CdCoLi3MnRb3Se6 in C2/m | r2SCAN+rVV10 | maximum local magnetic moment 4.17 Bohr magnetons | spontaneous magnetization 0.00 T | E(lowest non-FM order) − E(FM) -116 meV per magnetic atom
indium carbide In8C in P-3m1 | r2SCAN meta-GGA | net magnetization 0.00 μB/atom